We ran scalar-relativistic r2SCAN on the isolated neutral Li–Ni diatomic system (lowest state found, head-on (180° c.m. scattering), c.m. energies) (remark: not checked against measurements) and found that its r_min(E = 1000 eV) is 0.2612 Å and its r_min(E = 3000 eV) is 0.1532 Å. When the gas-phase ligand exchange TaI5 + SiH2Cl2 → TaClI4 + SiH2ClI is calculated with transition-state theory with Eckart tunneling on r2SCAN-D4//ωB97X-D3(BJ) (remark: not checked against measurements), the log10(k_∞/cm³ molecule⁻¹ s⁻¹) at 100 °C is -26.0, the log10(k_∞/cm³ molecule⁻¹ s⁻¹) at 200 °C is -23.7, the log10(k_∞/cm³ molecule⁻¹ s⁻¹) at 300 °C is -22.2 and the log10(k_∞/cm³ molecule⁻¹ s⁻¹) at 400 °C is -21.2. We ran scalar-relativistic MP2 on an isolated pair of neutral C and Ge atoms (lowest electronic state found, head-on collision, by centre-of-mass energy) (remark: not checked against measurements) and found that its r_min(E = 1 eV) is 1.348 Å, its r_min(E = 3 eV) is 1.291 Å, its r_min(E = 10 eV) is 1.165 Å, its r_min(E = 30 eV) is 0.986 Å, its r_min(E = 100 eV) is 0.745 Å and its r_min(E = 300 eV) is 0.545 Å. When the band of the rock of CH2 bonded to C and Si (mixed with the antisymmetric Si-O stretch of O bonded to C and Si; the higher in wavenumber of 2 such; one mode per cell) at the reacting site after the step O-H* + Si(nPr)(OMe)3 → O-Si(nPr)(OMe)2* + MeOH on α-cristobalite SiO2(101) with 4.9 single silanols per nm² (1.6 nm² cell) is calculated with r2SCAN+rVV10 (remark: not checked against measurements; the product may have lower forms), the per-cell infrared absorption intensity for light polarized normal to the surface is 0.9 km/mol. We ran HSE06 on r2SCAN+rVV10 geometries on polar o-HfO2 with 3.12% of the cations replaced by Mg and 1.56% of the O sites left vacant as compensation ((001)-oriented film at +1% epitaxial strain, biaxial, one Hf31MgO63 special quasirandom structure, uniform switching in which polar layers become spacers and vice versa) and found that its computed VBM–CBM gap (at the transition state) is 5.19 eV. When an In atom (bonded to 6 O; 3.69 Å from the defect) at an O vacancy holding one H (charge +1; as H on metal; the missing O was bonded to 3 In and 1 Ga; nearest metals In at 1.9 Å, In at 2.2 Å, In at 2.6 Å, Ga at 2.7 Å and In at 3.8 Å) in amorphous oxide with a metal composition of In:Ga:Zn = 3:2:1 is calculated with LAK on r2SCAN geometries (remark: such values missed their lab check, which had only other elements; a learned potential made the glass), the ¹¹⁵In quadrupolar coupling constant C_Q is 138 MHz. When dissociation of adsorbed cyclo[CH(O)CH2CH2CHCHCH] into cyclo[CCHCH(O)CH2CH2CH]* and H* on Ru(0001) is calculated with optB88-vdW//rev-vdW-DF2 (remark: the same calculation in rev-vdW-DF2 missed its lab check), the E_TS − E_IS, with the adsorbed reactant as initial state is 0.60 eV. When a Ga atom (bonded to 6 O at 1.89 to 2.23 Å) in amorphous form of Ga2O3 (defect-free quenched configuration #2) is calculated with r²SCAN (remark: such values missed their lab check; a learned potential made the glass), the ⁷¹Ga quadrupole coupling constant (C_Q) is 17.2 MHz and the asymmetry parameter η of the electric field gradient tensor is 0.78.